DFT results

formula	space group	case	theory	remark	result
C12Li	P6/mmm	-	LDA	-	DOS within ~0.4 eV of E_F 0.129 states/eV per atom
Fe4Co2NiPd	Pmma	-	MS2	-	DOS within ~0.4 eV of E_F 0.760 states/eV per atom; spin polarisation in the vicinity of the Fermi level -61.35 %; largest on-site spin moment 2.804 μB
Rh2Sn	Pnma	-	PBEsol	-	DOS within ~0.4 eV of E_F 0.729 states/eV per atom
ordered Ta0.5Nb0.5C	C2/m	-	PBEsol	-	DOS within ~0.4 eV of E_F 0.329 states/eV per atom
C15 Co2Ti	Fd-3m	palladium incorporated on the cobalt sublattice, 1 in 16	PBEsol	-	DOS within ~0.4 eV of E_F 1.399 states/eV per atom
Be2GeLiPb	P4/nmm	silicon incorporated on the germanium sublattice, 1 in 6	PBE	-	DOS within ~0.4 eV of E_F 0.185 states/eV per atom
Pt2Se6Sn	P-3m1	indium incorporated on the platinum sublattice, 25% In	LDA	doubtful: it relaxed to a cell whose proportions differ from the given one's by over 8%	DOS within ~0.4 eV of E_F 0.311 states/eV per atom
WMo3	Cmmm	Ta substituting for Mo (next to 8 Mo), 3.7% Ta	PBEsol	doubtful: the k-mesh, or the interpolation on it, may be too coarse	DOS within ~0.4 eV of E_F 0.550 states/eV per atom